Calculated properties

Q: What does DFT-r2SCAN give for ZrTiC in Pmmn?
A: The B_0 is 141 GPa.

Task: estimate the DFT-r2SCAN result for ZrNb3C4 in R-3m.
Answer: B_0 291 GPa